First-principles data

Formula, Symmetry, Case, Theory, "κl,avg (300 K) [W m-1 K-1]", "κl,avg (300 K, no isotope scattering) [W m-1 K-1]", measured
zinc-blende ZnS, F-43m, at 4.5 GPa, PET-OMAD-S+D3(BJ) (machine-learned potential), 42.38, 49.64, "ZnS (cubic, F-43m): thermal conductivity 27 W/(m K) (single crystal, undoped)"
c-BN, -, -, PET-OMat-S (machine-learned potential), 731.2, 1512, "thermal conductivity 740 W/(m K) (cubic, 296 K)"